DFT (PBEsol) gives a neutral Ag vacancy (4-fold site) in Ag2CoAlF7 [Imma] (44-atom cell) a total spin moment per cell of 13 Bohr magnetons and a largest local magnetic moment (spin contribution) of 2.773 Bohr magnetons.

rVV10 gives Mg(Ta) (13-fold site) in Ta₂Se [P4/nmm] (substituted fraction x = 1/16) a substitutional energy of -0.24 eV.

DFT (PBEsol) predicts that the (110) surface of Rh2CoSe6 [C2/m] (14.3 Å film) has a work function Φ of 5.28 eV.

v2-sregTM gives O(F) in NaRhF₆ [Fm3̄m] (doped with 16.7% oxygen) (remark: doubtful: the average over energy may be far from the value at the Fermi level itself, and can even change the other way) a N(E) within ~0.4 eV of EF of 0.247 states/eV per atom.

hybrid DFT (HSE06) predicts that Y2SnC [R-3m] (remark: doubtful: it includes the strain energy of another functional's geometry) has an E_form of -0.67 eV atom⁻¹.

DFT (PBEsol) gives YNbN₂O [Ima2] a directionally averaged hole effective mass (harmonic mean) of 1.591 m_0, a GH of 76.76 GPa, an E_Hill of 204.1 GPa, a highest zone-center phonon frequency of the computed cell of 884.0 cm-1, a Poisson's ratio (Voigt–Reuss–Hill average) of 0.330 and a longitudinal wave velocity of the polycrystalline aggregate of 7.024 km s⁻¹.

r²SCAN+SOC gives the (010) surface of CaAgGe2 [Pnma] (10.8 Å film) a N(E) within ~0.2 eV of EF of 0.367 states/eV per atom.

HLE17 gives an In₂AlAs₃(101̄0) slab [P6₃mc] (10.9 Å thick layer) an EA of 5.00 eV.

rev-vdW-DF2 predicts that a Cd₄SnS₅(100) slab [I4/mmm] (7.7 Å thick layer) has an EA of 4.68 eV.

HISS predicts that an ordered Mg₀.₂Zn₀.₈Rh(110) slab [P4/mmm] (8.5 Å thick layer) (remark: doubtful) has a N(E) within ~0.2 eV of EF of 0.320 states/eV per atom.

HSEsol predicts that CuO [P4₂/mmc] has a N(E) within ~0.4 eV of EF of 0.376 states/eV per atom.

TM predicts that TaV₂N [C2/m] has a N(E) within ~0.2 eV of EF of 0.556 states/eV per atom and a Fermi-surface average of vF of 3.272 10⁵ m/s.

rev-vdW-DF2 predicts that the (101) surface of SrCa2Au3 [P4/mmm] (10.3 Å film) has a N(E) within ~0.2 eV of EF of 0.656 states/eV per atom.

DFT (r2SCAN) gives Zn(Ag) in Co₂AgAl [P6̄m2] (substituted fraction x = 1/9) (remark: doubtful: it includes the strain energy of another functional's geometry) a substitutional energy of -0.80 eV.

DFT (r2SCAN) gives Rh(Si) in fluorite-type CoSi₂ [Fm3̄m] (substituted fraction x = 1/16) a substitutional energy of 0.69 eV.

DFT (r2SCAN) predicts that a thin (0001)-oriented layer of VSn₂ (thickness ≈ 7 Å, Pb substituted for the outermost Sn) has a magnetization M of 1.06 μB per atom.